{"formula": "Cu2BaO2", "sg": "#141", "case": "temperature: 300, bands: hse06, doping: 20", "xc": "Boltzmann transport at a constant relaxation time (r²SCAN's bands fitted to HSE06's, with spin-orbit coupling)", "S (p-type, 10²⁰ cm⁻³, 300 K, constant τ) [uV/K]": 209, "hole conductivity effective mass m*c (p = 10²⁰ cm⁻³, T = 300 K) [m₀]": 1.99, "complexity factor Nv*K* at a hole doping level of 10²⁰ cm⁻³ and T = 300 K": 1.2, "(S²σ)_max for hole doping (CRTA, τ = 10 fs, T = 300 K) [μW/(cm K²)]": 6.8, "best-axis power factor S²σ at optimal hole doping at room temperature for a relaxation time of 10 fs [μW/(cm K²)]": 15.1, "best-to-worst-axis S²σ ratio at room temperature, at the hole concentration that maximizes the best-axis S²σ": 5.7}